SrAl₂H₂ (P3̄m1), (0001) surface plane, half a plane of Sr termination above H by r2SCAN -> E_vac − E_F 1.34 eV